Ge4Se3S (space group P-1), P_i, atomically ordered alloy by DFT-HSE06 (remark: a lower state may be missing; this method missed its lab check) -> transition level above valence band (+1/-1) 0.19 eV, transition level below conduction band (+1/-1) 1.27 eV
Ta (space group Im-3m), Zn migration by the vacancy mechanism, path: the lowest for long-range travel, on Ta's site, paired with a vacancy of Ta by DFT-PBEsol -> migration barrier 0.83 eV
wurtzite ZnO (space group P63mc), vanadium (V, which isn't a vacancy) on Zn's site, in its lowest form at each charge by DFT-r2SCAN (remark: not checked against measurements) -> lowest principal value of the elastic dipole (positive if it expands the crystal) (charge +1, Fermi level at the valence band top) 1.8 eV, middle principal value of the elastic dipole (positive if it expands the crystal) (charge +1, Fermi level at the valence band top) 3.5 eV, highest principal value of the elastic dipole (positive if it expands the crystal) (charge +1, Fermi level at the valence band top) 3.5 eV
gaseous Sn(OH)4, name: tetrahydroxotin by binary-encounter-Bethe (BEB) theory on G0W0 levels//ωB97X-D3(BJ) (remark: this method missed its lab check) -> peak total electron-impact ionization cross section 11.2 Å²
alpha-Al2O3, F_O–N_O center, charge -1, spin 1/2, about C1 symmetry, nucleus: F with 3 Al at 1.75 to 2.10 Å, part of the defect, 2.41 Å from the atom with the most spin by PBEsol on HSE06 geometries (remark: this charge is never the stable one) -> net spin on the atom (in its Voronoi cell) 0.117 electrons
(2×1)-reconstructed Ge(100) surface with each dimer atom capped by a single H, etch step (*Ge)2Ge(OH)2 + HF(g) → (*Ge)GeF(OH)2 + *GeH (HF breaking the Ge-Ge back bond; once the site has reacted with 1 H2O), 1.28 nm² surface cell by transition-state theory on HSE06-D3(BJ)//r2SCAN+rVV10 with a ωB97M-V cluster correction (remark: r2SCAN+rVV10 missed its lab check on barriers) -> log10 of the rate of crossing the barrier in s⁻¹ (from the gas at 1 Torr, per free site, 25 °C) -22.8, log10 of the rate of crossing the barrier in s⁻¹ (from the gas at 1 Torr, per free site, 250 °C) -11.8, log10 of the rate of crossing the barrier in s⁻¹ (from the gas at 1 Torr, per free site, 600 °C) -5.9, log10 of the rate constant of crossing the barrier in s⁻¹ (from the adsorbed state, 25 °C) -20.4, log10 of the rate constant of crossing the barrier in s⁻¹ (from the adsorbed state, 250 °C) -6.0, log10 of the rate constant of crossing the barrier in s⁻¹ (from the adsorbed state, 600 °C) 1.8
product complex of the gas-phase protolysis Ni(CH2CHCH2)Cp + CH3CH2OH → Ni(CH2CHCH2)(CH3CH2O) + CpH, spin multiplicity 1 by PBE0-D3(BJ)//ωB97X-D3(BJ) (remark: not checked against measurements) -> enthalpy at 298 K relative to the separated reactants 61.0 kJ/mol
wurtzite AlN (space group P63mc), Sb on N's site, charge -1, spin 1/2, about Cs symmetry, nucleus: Al with 4 N at 1.90 to 1.94 Å, 3.24 Å from the atom with the most spin by DD-PBE0 on HSE06 geometries -> quadrupole coupling eQVzz/h of ²⁷Al 4.60 MHz, net spin on the atom (in its Voronoi cell) 0.010 electrons
interstitially incorporated Cd in amorphous Si3N4, q = +2, midgap Fermi level, mean over the most stable site in each supercell by r2SCAN+rVV10 on r2SCAN geometries (remark: not checked against measurements; a learned potential made the glass; the guest binds to a flaw of the glass in some cells) -> solution energy (against bulk Cd) 1.80 eV, solution energy (against a free Cd atom) 0.47 eV
Nb2N (space group P-31m), interstitial C, another low site, C takes a site of N and pushes that atom out, C next to 6 Nb and 1 N, host N displaced off the lattice sites, 0.14 Å from the nearest ideal N site by DFT-r2SCAN (remark: not checked against measurements; the lowest interstitial has a host atom off its site, which may take a high barrier to reach) -> relative energy (above r2SCAN's most stable site, which has C next to 6 Nb, host N displaced off the lattice sites; without zero-point energy) 0.05 eV
InAlP2 (space group P-4m2), Nb_Al by DFT-HSE06 (remark: less sure for a partly filled d or f shell) -> transition level above valence band (+1/0) 0.79 eV, transition level below conduction band (+1/0) 1.48 eV, transition level above valence band (0/-1) 2.09 eV, transition level below conduction band (0/-1) 0.17 eV
rutile TiO2, Os_Ti, net magnetization 3 μB (q = +1), 2 μB (q = 0) by DFT-HSE06 (remark: depends on the cell's size; the host also self-traps holes; such energies were too low in their lab check) -> vertical emission energy if radiative (hole capture at charge 0) 1.39 eV, vertical photoionization energy (hole release from charge +1) 3.18 eV
adsorbate-free β-Si3N4(0001), C atom (in C6H18N3Si; bonded to 3 H and N; C-N 1.49 Å) of reacted SiH(NMe2)3 (split into C6H18N3Si (on N and Si) and H (on N)), coverage 0.67 × 10¹⁴ cm⁻² by r2SCAN ΔSCF on r2SCAN+rVV10 geometries (remark: its lab check passed, but had no case like this; the surface is metastable, as it has a lower form; other products may be lower) -> core-level C 1s binding energy (from the vacuum level of the adsorbate-free surface, calibrated to one measured line) 290.52 eV
unsupported 8-cation-layer Hf0.5Zr0.5O2 (100) slab cleaved from the tetragonal P42/nmc phase, indexed with a = 3.6 Å, b = 3.6 Å, c = 5.2 Å, alternating Hf/Zr layers, coverage of 1 HCl per 37 Å² surface cell on each side by r2SCAN+rVV10 (remark: not checked against measurements; sensitive to the arrangement of H) -> magnitude of the difference between its faces' vacuum levels 0.00 eV
SiO2/Si0.25Ge0.75(001) with the substrate at its relaxed lattice constant, Ge dangling bond (backed by two Ge and one Si) (charge 0; spin moment 1 μB; 0.5 Å into the Si0.25Ge0.75 from the interface; nearest its centre are Ge at 0.0 Å, Si at 2.4 Å and Ge at 2.5 Å) in a stack by PBEsol on HSE06 geometries (remark: atoms' shifts narrowly missed their lab check; one small model of the interface; the alloy is an ordered stand-in) -> initial-state Ge 2p binding-energy shift caused by the defect (mean over 2 atoms 3.8 Å from the defect's centre) -0.02 eV, initial-state Si 2p binding-energy shift caused by the defect (one atom 3.9 Å from the defect's centre) -0.02 eV, initial-state Si 2p binding-energy shift caused by the defect (mean over 2 atoms 4.1 Å from the defect's centre) -0.03 eV, initial-state O 1s binding-energy shift caused by the defect (mean over 2 atoms 4.1 Å from the defect's centre) -0.03 eV, initial-state Ge 2p binding-energy shift caused by the defect (mean over 2 atoms 4.2 Å from the defect's centre) -0.01 eV
Ir(100) surface carrying 10.2 adsorbed oxygen atoms per nm², with no termination before adsorption, removal of one surface atom as IrO2(g), 1.18 nm² surface cell by rev-vdW-DF2//r2SCAN+rVV10 (remark: not checked against measurements; a rebuilt layer, which a real surface needn't reach; an upper bound) -> removal energy (at the easiest site found, with any ligands taken from the surface) 4.78 eV
monoclinic ZrO2, La_Zr–Y_Zr center, charge -1, spin 1/2, about C1 symmetry, nucleus: Y with 7 O at 2.16 to 2.48 Å, part of the defect, 2.17 Å from the atom with the most spin by r2SCAN on HSE06 geometries (remark: this charge is never the stable one) -> net spin on the atom (in its Voronoi cell) -0.007 electrons
bare TiN(100), C atom (bonded to 2 F, and to N and Ti of the surface) of intact adsorbed CF2, coverage 0.86 per nm² by r2SCAN ΔSCF on r2SCAN+rVV10 geometries (remark: its lab check passed, but had no case like this) -> core-level C 1s binding energy (from the Fermi level, calibrated to one measured line) 288.11 eV
bare Pd(111) surface, C atom (bonded to 3 H and C) of intact adsorbed EtOH, coverage 0.95 × 10¹⁴ cm⁻² by RPBE ΔSCF on r2SCAN+rVV10 geometries -> core-level C 1s binding energy (from the Fermi level, calibrated to one measured line) 284.30 eV
Zr on Nb's site in amorphous NbN, mean over sites by RPBE on r2SCAN geometries (remark: not checked against measurements; a learned potential made the glass; sites were chosen for an easy hop of the host's atom) -> binding energy to a neighbouring Nb vacancy (positive if they attract) 0.08 eV, barrier to hop into a neighbouring Nb vacancy 1.10 eV, activation energy of the vacancy hop relative to Nb's own (barrier difference less binding) -0.42 eV
alpha-cristobalite SiO2 (101) surface, single silanol coverage 4.9 /nm², reaction O-Mn(EtCp)* + H2S → O-Mn(SH)* + EtCpH (co-reactant's ligand exchange; following O-H* + Mn(EtCp)2 → O-Mn(EtCp)* + EtCpH; the grafted Mn is bonded to one O and one OH of the surface), 1.63 nm² surface cell by RPBE//r2SCAN+rVV10 (remark: r2SCAN+rVV10 missed its lab check on barriers) -> activation barrier (from the adsorbed state) 0.44 eV, transition-state energy (relative to the separated reactants) 0.32 eV, reverse barrier (from the adsorbed products) 0.67 eV, overall barrier (largest rise from any state to a later one, desorption included) 0.44 eV
AlAs, Cr_Al, charge state -1, 4 unpaired electrons, free-carrier scattering neglected by PBEsol (partly with r2SCAN force constants) + T-matrix and Boltzmann transport (remark: the same calculation in r2SCAN missed its lab check on dopants that give free carriers; the defect's scattering is probably a little low; leaves out scattering by the defect's spin or reorientation; from a small supercell, whose images affect the defect strongly; sensitive to a small gap between the defect's levels) -> threshold defect concentration (lowering the lattice thermal conductivity at 300 K by 10%) 1.1e+18 cm⁻³, threshold defect concentration (lowering the lattice thermal conductivity at 300 K by 50%) 2.4e+19 cm⁻³
antipolar Pbca ZrO2 (001) slab in vacuum (6 cation layers), orientation indexed to a 10.1 × 5.3 × 5.1 Å cell, clean slab, 1 substitutional Al at Zr sites with 1 interstitial H in each 53 Å² lateral cell, dopants one cation layer below the surface by r2SCAN+rVV10 (remark: not checked against measurements; includes a lasting rearrangement of the host) -> solution energy (taking up corundum and H2O and giving off monoclinic ZrO2) -0.194 eV per Al, change on doping in the vacuum-level step (face near the dopants minus far face) 1.20 eV
a-In–Ga–Zn–O with cation ratio In:Ga:Zn = 4:1:1, In atom (bonded to 6 O; 3.82 Å from the defect) at an O vacancy (charge +2; the missing O was bonded to 2 In, 1 Ga and 1 Zn; nearest metals Zn at 2.2 Å, Ga at 2.3 Å, In at 2.5 Å, In at 2.5 Å and Ga at 3.2 Å) by DFT-r2SCAN (remark: not checked against measurements; a learned potential made the glass; includes a lasting rearrangement of the glass; without the cell's charged background, about 0.2 eV higher per unit of positive charge; with the core hole its sign may differ) -> initial-state In 1s binding-energy shift (relative to its element's mean in the defect-free film) 0.50 eV, initial-state In 1s binding-energy shift (relative to the same atom without the defect) -0.01 eV